{"formula": "Hf4GaC2", "sg": "Cmcm", "xc": "r²SCAN", "mean ε2 of the transitions between bands from 800 to 2500 nm": 22.0, "mean absorption of a small sphere in water from 700 to 1350 nm [μm² per μm³]": 7.3, "mean absorption of a small sphere in water from 400 to 700 nm [μm² per μm³]": 13.7}